Calculated properties

Na2PtTe2 (space group Cmc2_1), arsenic atom occupying a tellurium lattice site (5-fold site), 1 out of 12 / HSE (remark: doubtful: it includes the strain energy of another functional's geometry) / substitution energy: 1.24 eV
GeSiN2O (space group Pmm2), phosphorus atom occupying a nitrogen lattice site (next to 1 Ge and 2 Si), 1 out of 16 / LDA (remark: doubtful: it includes the strain energy of another functional's geometry) / substitution energy: 2.75 eV
Zr6In2N (space group Fm-3m), oxygen atom occupying a nitrogen lattice site, 1 out of 4 / r2SCAN+D3(BJ)-ATM / substitution energy: -1.97 eV
Ta2Co (space group I4/mcm), sodium atom occupying a tantalum lattice site, 1 out of 16 / WC (remark: doubtful: it includes the strain energy of another functional's geometry) / substitution energy: 3.89 eV
Zr3AlC2 MAX phase, tin atom occupying a zirconium lattice site (6-fold site), 1 out of 18 / LDA (remark: doubtful: it includes the strain energy of another functional's geometry) / substitution energy: 6.02 eV
Si11C (space group P-4m2), phosphorus atom occupying a silicon lattice site (site 4 of 6), 1 out of 44 / HSE / substitution energy: 0.05 eV
In3S4 (space group P-1), selenium atom occupying a sulfur lattice site (5-fold site), 1 out of 20 / BEEF-vdW (remark: doubtful: the cells may differ in a second way, such as a distortion that only some of them made, so their differences needn't come from the stated change) / substitution energy: 0.14 eV
wolframite-type ScNbO4 (space group P2/c), vanadium atom occupying a scandium lattice site, 1 out of 4 / r²SCAN / substitution energy: 3.41 eV
TiWNi2Si2 (space group P2_1/m), manganese atom occupying a nickel lattice site (site 2 of 2), 1 out of 8 / r²SCAN / substitution energy: 0.62 eV
Sr2Pd3ZnSi4 (space group C222), nickel atom occupying a palladium lattice site (4-fold site), 1 out of 9 / r²SCAN / substitution energy: 0.75 eV
V3Te (space group Pm-3n), I substituting for Te, 1 in 8 / optB88-vdW (remark: doubtful: it includes the strain energy of another functional's geometry) / substitution energy: 1.67 eV
MgY2Ni9 (space group C2/m), hafnium atom occupying an yttrium lattice site, 1 out of 6 / r²SCAN (remark: doubtful: it includes the strain energy of another functional's geometry) / substitution energy: -0.18 eV
Nb3Au2 (space group I4/mmm), manganese atom occupying a gold lattice site, 1 out of 10 / SevenNet-l3i5 (machine-learned potential) / substitution energy: 0.28 eV
DyCu4In (space group F-43m), tin atom occupying an indium lattice site, 1 out of 4 / r²SCAN (remark: doubtful: the cells may be in different spin or electronic states, so their differences needn't come from the stated change) / substitution energy: -1.41 eV
Rb2KMnF6 (space group I4/m), oxygen atom occupying a fluorine lattice site (4-fold site), 1 out of 18 / GGA-PBEsol / substitution energy: 1.70 eV
NbRu2RhAl2 (space group P4mm), cobalt atom occupying a ruthenium lattice site (14-fold site), 1 out of 8 / BEEF-vdW / substitution energy: 0.57 eV
Ag2S3 (space group Fdd2), copper atom occupying a silver lattice site, 1 out of 12 / optB86b-vdW (remark: doubtful: it includes the strain energy of another functional's geometry) / substitution energy: -0.45 eV
SrCuGe (space group P4/nmm), nickel atom occupying a copper lattice site, 1 out of 8 / GGA-PBEsol / substitution energy: -0.16 eV
Sn5Ge5Si2 (space group Pm), indium atom occupying a germanium lattice site (next to 1 Ge and 3 Sn), 1 out of 10 / HSE (remark: doubtful: it includes the strain energy of another functional's geometry) / substitution energy: 0.68 eV
Nb2Pt3S8Se2 (space group P-3m1), bismuth atom occupying a selenium lattice site, 1 out of 6 / optB88-vdW (remark: doubtful: it includes the strain energy of another functional's geometry) / substitution energy: 0.77 eV
Ta2CuAl5 (space group P4/mmm), gold atom occupying a copper lattice site, 1 out of 4 / r2SCAN+rVV10 / substitution energy: 0.24 eV
TiMo3C2N2 (space group P3m1), boron atom occupying a carbon lattice site (next to 3 Mo and 3 Ti), 1 out of 8 / GGA-PBEsol / substitution energy: 0.80 eV
Au13Ag3 (space group Amm2), copper atom occupying a silver lattice site (next to 2 Ag and 10 Au), 1 out of 6 / MS1 (remark: doubtful: it includes the strain energy of another functional's geometry) / substitution energy: 0.13 eV
Ta3Sn (space group P4/mmm), Bi substituting for Sn, 1 in 8 / GGA-PBEsol / substitution energy: 1.38 eV